Q: What does DFT-PBEsol give for BeZnS2 in P-4m2, no. 115?
A: The elastic constant C13 is 67.48 GPa, the elastic constant C33 is 133.6 GPa, the elastic constant C44 is 60.67 GPa, the Poisson's ratio (Hill average) is 0.275, the longitudinal speed of sound in a polycrystal is 6.580 km/s and the transverse speed of sound in a polycrystal is 3.667 km/s.

Measurements on ZnS (sphalerite, F-43m) at ambient pressure find a = 5.4 Å and a density of 4 g/cm³ (natural, 1.18 wt% Fe).
Task: estimate the DFT-PBEsol result for sphalerite (zinc monosulfide) (under 10 GPa pressure).
Answer: lattice constant a 5.181 Å, density 4.653 g/cm³, mean distance to the nearest neighbour 2.244 Å, shortest distance from Zn to its first shell of neighbours 2.244 Å, longest distance from Zn to its first shell of neighbours 2.244 Å and change in volume -9.611 %